First-principles data

compound	space group	system	theory	remark	result
cleavage of the Si–O bond by aqueous H2PO4⁻ in the Si(OH)3-OSiH3 cluster model of SiO2	-	3 additional explicit H₂O, etchant at 1 mol L⁻¹, associative reaction path	PBE0-D3(BJ)/SMD//B3LYP-D4	this method missed its lab check; in ωB97M-V/SMD it lies below a neighboring minimum, so is no barrier from that side	Gibbs energy of the third transition state relative to the separated reactants (Si-O breaks, 25 °C) 63.8 kJ/mol
C6H14NO4⁺ cation in water	-	singlet, protonated at alcohol O ×2, amine N and carboxyl O; ligand, in any protonation state: bicinate	B3LYP-D4/C-PCM with no outer waters	-	O-H bond length of the most positive H 0.978 Å; zero-point energy 570.2 kJ/mol
dissociation of adsorbed H2O into adsorbed OH and H on the Al/Co-terminated CoAl(110) surface	-	-	RPBE//rev-vdW-DF2	-	activation barrier from the adsorbed reactant 0.61 eV; energy of the transition state relative to the gas-phase reactant 0.49 eV
adsorbate-free W (110) facet	-	O atom (in MoO2; bonded to Mo, and to 3 W of the surface; one of 2 alike) of the adsorbed product of the step MoO2Cl* → MoO2* + Cl* (earlier: MoO2Cl2 dissociates at its bond to Cl), coverage 0.88 × 10¹⁴ cm⁻²	PBEsol ΔSCF on r²SCAN+rVV10 geometries	its lab check passed, but had no case like this; the product may have lower forms	core-level O 1s binding energy (from the Fermi level, calibrated to one measured line) 531.18 eV
amorphous InGaZnO4 (cooled at 3 K/ps)	-	O atom (bonded to 2 In and 1 Zn; to 2 In and 2 Zn without the defect; 3.69 Å from the defect) at an O vacancy holding one H (charge -1; as H on metal; the missing O was bonded to 2 In and 1 Zn; nearest metals Zn at 1.4 Å, Ga at 1.5 Å, In at 2.4 Å, Zn at 2.9 Å and Zn at 3.5 Å)	DFT (r2SCAN)	not checked against measurements; a learned potential made the glass; metals trap two of the electrons, and in HSE06 such forms are almost never as stable as charge +1; without the cell's charged background, about 0.2 eV higher per unit of positive charge; with the core hole its sign may differ	initial-state O 1s binding-energy shift (relative to its element's mean in the defect-free film) -0.65 eV; initial-state O 1s binding-energy shift (relative to the same atom without the defect) -0.56 eV
Ge4Se3S	P-1	Cl on Se's site, an ordered alloy, on the 2i site with 3 Ge neighbours at a mean 2.56 Å	r²SCAN+rVV10	-	Bader charge of the Cl atom (defect charge +1) -0.61 e; Bader charge of the Cl atom (defect charge -1) -0.64 e
a shorted capacitor of wurtzite AlN (0001) between NbO2-ended SrNbO3(001) electrodes	-	8 cation planes thick, cubic perovskite SrNbO3 strained to fit the film, abrupt single-domain model	LDA on r²SCAN+rVV10 geometries	the same calculation in HSE06 missed its lab check; the electrode is strained by up to 5.7%; an electrode reconstructed	electron barrier (interface that the polarization points away from) 2.20 eV; electron barrier (interface that the polarization points toward) 1.84 eV; hole barrier (interface that the polarization points away from) 2.11 eV; hole barrier (interface that the polarization points toward) 2.47 eV
gaseous Ti(OEt)	-	name: ethoxotitanium	r²SCAN-D4//ωB97X-D3(BJ)	the doublet is spin-contaminated, so the true gap may differ much; a ground state's spin is unsure	electronic energy of the doublet relative to the quartet 0.19 eV
t-phase (P42/nmc) Hf0.5Zr0.5O2 with W dopants on 6.25% and compensating vacancies on 3.12% of the cation sublattice	-	0 GPa, Zr15Hf14W2O64 quasirandom supercell, single configuration	hybrid DFT (HSE06)	not checked against measurements; the tetragonal cell is distorted, and is tetragonal only on average	calculated band gap (counting any defect levels) 4.54 eV
CH3CHCH* → CH3CCH* + H* on the Al-terminated RuAl(100) surface	-	-	harmonic transition-state theory on rev-vdW-DF2	this method missed its lab check on barriers	log10 of the forward rate constant in s⁻¹ (200 °C) 1.9; log10 of the forward rate constant in s⁻¹ (300 °C) 3.6; log10 of the forward rate constant in s⁻¹ (400 °C) 4.8
germanium	-	Ir_Ge, spin state with total moment 1 μB for defect charge 0 and 0 μB for defect charge -1	HISS + one-dimensional multiphonon theory with HSE06 coupling	the spin is unsure; from an extrapolated curve; other routes probably dominate; such values missed their lab check badly, and real capture can be far faster	direct multiphonon capture cross-section at 300 K (hole capture at charge -1) 5e-17 cm²
Mg-doped wurtzite ZnO with Mg on 4.17% of cation sites	-	0 GPa, Zn46Mg2O48 quasirandom supercell, single configuration	DFT (r2SCAN)	not checked against measurements	longitudinal sound speed along c at open circuit 6.52 km/s